Calculated properties

When the reaction Si-O + HF → Si-F + H-O of one molecule with one Si-O bond in FSG (SiOF) with 7 at.% F (modeled as Si₃₆F₈O₆₈) (at one 1.63 Å bond picked for a low product, with the attacked Si bonded to 4 O, and the leaving O to 2 Si at an angle of 123° to the bond, at the transition state) is calculated with r²SCAN+rVV10 (remark: the glass is a bond-switching model), the Bader charge of the attacked Si is 3.27 e, the Bader charge of the leaving O is -1.56 e, the Bader charge of the molecule's F is -0.79 e and the Bader charge of the transferred H is 0.69 e.

We ran r²SCAN ΔSCF on an O atom (neighbours Ga at 1.87 Å (which has 5 O), Ga at 1.88 Å (4 O), Ga at 1.94 Å (5 O); 2.79 Å from the defect) at an O vacancy holding one H (charge +1; as H on metal; the missing O was bonded to 3 Ga; nearest metals Ga at 1.8 Å, Ga at 2.0 Å, Ga at 2.3 Å, Ga at 3.1 Å and Ga at 3.2 Å) in Ga₂O₃ in the amorphous state (remark: not checked against measurements; a learned potential made the glass; without the cell's charged background, about 0.2 eV higher per unit of positive charge) and found that its core-level O 1s binding-energy shift (relative to its element's mean in the defect-free film) is 0.50 eV.

When a vacancy of O in monoclinic ZrO2 (P21/c) (charge -1, spin 1/2, on the O site with 4 Zr at a mean 2.21 Å, about C1 symmetry, nucleus: Zr with 6 O at 2.10 to 2.29 Å, with the most spin) is calculated with r²SCAN on HSE06 geometries, the net spin on the atom (in its Voronoi cell) is 0.273 electrons.

When tetragonal Pd₅ZnSe (P4/mmm, no. 123) (r2SCAN structure) is calculated with PBEsol + Boltzmann transport with a constant relaxation time (remark: the same calculation in r2SCAN missed its lab check on Hall coefficients for a constant mean free path; a component's sign depends on the scattering that is assumed), the ordinary weak-field Hall coefficient at 295 K (negative if electron-like) (field along a) is 3.69 ×10⁻¹⁰ m³/C, the ordinary weak-field Hall coefficient at 295 K (negative if electron-like) (field along c) is 4.45 ×10⁻¹⁰ m³/C and the ordinary weak-field Hall coefficient at 295 K (negative if electron-like) (averaged over directions) is 3.95 ×10⁻¹⁰ m³/C.

We ran transition-state theory on optB88-vdW//r²SCAN+rVV10 on tricarbonyl(trimethylenemethane)ruthenium adsorbed on a full inhibitor layer of acetylacetone (enol) (bound by Hacac + OH* → C5H7O2* + H2O; 2.0 per nm²) on amorphous TiO2 with 4.1 OH per nm² (1.46 nm² cell, gas at 10 Pa) (remark: not checked against measurements; one patch of a glass that a learned potential made; with estimated vibrations) and found that its log10 of the equilibrium fractional coverage by the intact molecule, ignoring reactions (250 °C) is -4.5.

When the reaction O-H* + Ta(NMe2)5 → O-Ta(NMe2)4* + HNMe2 (Ta(NMe2)5 = pentakis(dimethylamido)tantalum) at a full inhibitor layer of acetic acid (bound by AcOH + OH* → C2H3O2* + H2O; 3.4 per nm²), less one molecule per cell, on amorphous SiO₂ with 4.1×10¹⁴ OH/cm² (1.45 nm² cell, gas at 10 Pa) is calculated with transition-state theory on rev-vdW-DF2//r²SCAN+rVV10 (remark: not checked against measurements; from a constrained structure, not a true saddle; one patch of a glass that a learned potential made; the slab has a lower form; with estimated vibrations), the log10 of the net rate per site in s⁻¹, ignoring competing reactions (150 °C) is -2.4, the log10 of the net rate per site in s⁻¹, ignoring competing reactions (250 °C) is -2.8 and the log10 of the net rate per site in s⁻¹, ignoring competing reactions (350 °C) is -3.0.

We ran r²SCAN+rVV10//rev-vdW-DF2 on the reaction CH₃OH* + F* → CH₃O* + HF* on the W(110) surface (remark: the same calculation in rev-vdW-DF2 missed its lab check; a lower minimum lies just before the saddle) and found that its activation barrier from the separately adsorbed reactants is 0.47 eV.

We ran ωB97M-V//ωB97X-D3(BJ) on the gas-phase dissociative ionization e⁻ + Rh(MeCp)(cod) → Rh(cod) + MeCp⁺ + 2 e⁻ (cod: 1,5-cyclooctadiene) (remark: not checked against measurements; a ground state's spin is unsure) and found that its thermochemical threshold energy at 0 K is 11.91 eV.

We ran DFT-r2SCAN on vacancy-compensated Y-doped Pca2₁ Hf₀.₅Zr₀.₅O₂, Y on 6.25% of cation sites and vacancies on 1.56% of O sites (stress-free, one quasi-random Hf15Zr15Y2O63 cell, uniform polarization reversal with the polar and spacer layers swapping roles) (remark: the same calculation in r2SCAN+rVV10 missed its lab check; real films switch at far lower fields) and found that its intrinsic coercive field from the path's steepest slope (forward) is 10.7 MV/cm and its intrinsic coercive field from the path's steepest slope (backward) is 8.5 MV/cm.

When wurtzite AlN with Zn on 16.7% of the cation sites and Hf on 16.7% of the cation sites (stress-free, one quasi-random Al32Zn8Hf8N48 cell, lowest unconstrained path found for polarization reversal in 48 formula units) is calculated with DFT-r2SCAN (remark: not checked against measurements), the switching barrier is 69.9 meV per formula unit.

We ran DFT-PBEsol on a (325̄1) twin boundary in hcp hafnium (remark: not checked against measurements) and found that its work of separation is 3.32 J/m².

When interstitial O in amorphous InGaZnO4 of low density (4.75 g/cm³) (at a site where it rests at charge 0 as a peroxide ion, with O bonded to Ga at 1.91 Å, Zn at 2.03 Å, and O bonded to Ga at 1.89 Å, Zn at 2.20 Å, Fermi level at the conduction band minimum, against ½O2) is calculated with DD-PBE0 (remark: a learned potential made the glass; not checked against measurements, and a related check on crystals missed; a single hole may be bound too weakly; one site in one model; a lower form of another sort isn't counted), the formation energy (charge -1) is -0.06 eV.

We ran ωB97M-V//ωB97X-D3(BJ) on gaseous SiH2Me2 (name: dimethylsilane) and found that its change in the cation's energy on relaxing from the neutral's geometry is -1.03 eV.

When tricarbonyl(trimethylenemethane)ruthenium adsorbed on a full inhibitor layer of (dimethylamino)trimethylsilane (bound by SiMe3(NMe2) + H* → SiC3H9* + C2H7N; 2.7 per nm²) on W native oxide, modeled as a-WO₃ with 4.1 OH/nm² (1.46 nm² cell) is calculated with HSE06-D3(BJ)//r²SCAN+rVV10 (remark: not checked against measurements; one patch of a glass that a learned potential made), the molecular adsorption energy (negative if bound) is -0.51 eV.

We ran CCSD(T)//ωB97X-D3(BJ) on the vapor-phase elimination of atomic I from TiClI to give TiCl (remark: not checked against measurements) and found that its bond dissociation energy at 0 K is 3.69 eV.

We ran scalar-relativistic Hartree-Fock on an isolated pair of neutral Zr and La atoms (lowest electronic state found, spin-unrestricted) (remark: unlike r2SCAN's) and found that its net number of unpaired spins (0.7 Å apart) is 5, its net number of unpaired spins (0.8 Å apart) is 3, its net number of unpaired spins (2.2 Å apart) is 7 and its net number of unpaired spins (2.4 Å apart) is 7.